First-principles data

Q: What does PET-OMat-S (machine-learned potential) give for a lead-on-indium substitution in cubic InNi4U (F-43m, cubic) (sublattice concentration 1/4)?
A: The substitution energy is 0.8 eV.